Calculated properties

HSE gives CuAgSb (space group P4/nmm) a density of states N(E) averaged over approximately EF ± 0.4 eV of 0.257 states/eV per atom.

HSE predicts that the neutral point defect V_N (site 2 of 4) in ordered Zr0.625Ti0.375N (space group Cmm2) (32-atom cell) has a density of states N(E) averaged over approximately EF ± 0.4 eV of 0.310 states/eV per atom.

r²SCAN predicts that the point defect Hf_Sc in Ga3Ir2Sc3 (space group P31m) (1 in 9) has a density of states N(E) averaged over approximately EF ± 0.4 eV of 0.538 states/eV per atom.

GGA-PBEsol predicts that a neutral vanadium-on-Ru antisite in RuV7 (space group Im-3m) (32-atom cell) has a density of states N(E) averaged over approximately EF ± 0.4 eV of 1.341 states/eV per atom.

GGA-PBEsol predicts that the neutral point defect v_N (next to 3 Cr and 3 V) in WV2CrN4 (space group P-6m2) (32-atom cell) has a density of states N(E) averaged over approximately EF ± 0.4 eV of 0.482 states/eV per atom.

HISS predicts that O substituting for N (next to 4 Sc and 2 Zr) in Sc3ZrN4 (space group Cmmm) (1 in 16) has a density of states N(E) averaged over approximately EF ± 0.4 eV of 0.145 states/eV per atom.

HSE gives Cr3Si-type PtMo3 a density of states N(E) averaged over approximately EF ± 0.4 eV of 0.815 states/eV per atom.

GGA-PBEsol predicts that the neutral point defect O_i in IrLaSbO6 (space group P312) (27-atom cell) has a density of states N(E) averaged over approximately EF ± 0.4 eV of 0.430 states/eV per atom, a spin polarization near the Fermi level of -35.08 %, a total spin moment per cell of 2.99 μ_B and a maximum atom-resolved spin moment of 0.508 μ_B.

HSE gives the neutral point defect Au_Zn in ZnAu3Sc2Mg2 (space group P-4m2) (32-atom cell) a density of states N(E) averaged over approximately EF ± 0.4 eV of 0.408 states/eV per atom.

mBEEF gives the point defect Ru_Ta (6-fold site) in AlTa4C3 MAX phase (3.12% Ru) a density of states N(E) averaged over approximately EF ± 0.4 eV of 0.299 states/eV per atom.

HSE gives Al8Ag7Ni (space group Pm-3m) a density of states N(E) averaged over approximately EF ± 0.4 eV of 0.348 states/eV per atom and a highest zone-center phonon frequency of the computed cell of 284.8 1/cm.

r²SCAN gives the neutral point defect V_Hf (site 1 of 3) in ZnRu4Hf5 (space group P4/mmm) (40-atom cell) a density of states N(E) averaged over approximately EF ± 0.4 eV of 0.320 states/eV per atom.

r²SCAN gives the neutral point defect W_Ti (6-fold site) in W2Ti2C3 (space group R3m) (28-atom cell) a density of states N(E) averaged over approximately EF ± 0.4 eV of 0.368 states/eV per atom.

PBEsol+SOC predicts that the neutral point defect V_H (12-fold site) in gamma-GdH3 (24-atom cell) has a density of states N(E) averaged over approximately EF ± 0.4 eV of 0.268 states/eV per atom, a total spin moment per cell of 42.51 μ_B, a maximum atom-resolved spin moment of 6.833 μ_B and a largest magnitude of the atomic orbital moment μL of 0.016 μ_B.

rVV10 gives ReMo4S5Se5 (space group P1) a density of states N(E) averaged over approximately EF ± 0.4 eV of 0.514 states/eV per atom, a spin polarization near the Fermi level of 3.91 % and a maximum atom-resolved spin moment of 0.261 μ_B.

r2SCAN-L gives the neutral point defect B_i in Au3PdZr2 (space group P4mm) (24-atom cell) a density of states N(E) averaged over approximately EF ± 0.4 eV of 0.452 states/eV per atom.

HSE predicts that the point defect Sb_Sn (site 2 of 3) in Sn5Te7 (space group P-3m1) (1 in 15) has a density of states N(E) averaged over approximately EF ± 0.4 eV of 0.432 states/eV per atom.

GGA-PBEsol gives the neutral point defect V_Ca in Cd3CaO4 (space group P4/mmm) (32-atom cell) a density of states N(E) averaged over approximately EF ± 0.4 eV of 0.554 states/eV per atom.

LDA gives a neutral Zr-on-W antisite (site 2 of 2) in Zr3W3N4 (space group C2) (30-atom cell) a density of states N(E) averaged over approximately EF ± 0.4 eV of 0.405 states/eV per atom.

r²SCAN gives the neutral point defect Hf_Mo in MoTiHfSi6 (space group P2) (36-atom cell) a density of states N(E) averaged over approximately EF ± 0.4 eV of 0.271 states/eV per atom.

HSE gives the point defect Zn_Al in AlAg5 (space group Pmmn) (1 in 4) a density of states N(E) averaged over approximately EF ± 0.4 eV of 0.253 states/eV per atom.

HSE gives MnFe3Co4Ni8 (space group Pmm2) (remark: doubtful: the cell isn't fully relaxed) a density of states N(E) averaged over approximately EF ± 0.4 eV of 0.281 states/eV per atom, a spin polarization near the Fermi level of -33.32 % and a maximum atom-resolved spin moment of 3.972 μ_B.

HSE12 predicts that Ge substituting for Si (site 1 of 3) in NbTi5Si6 (space group Immm) (1 in 12) has a density of states N(E) averaged over approximately EF ± 0.4 eV of 0.362 states/eV per atom.

HSE predicts that the point defect Ni_Co in In5CoSc (space group P4/mmm) (1 in 4) has a density of states N(E) averaged over approximately EF ± 0.4 eV of 0.325 states/eV per atom.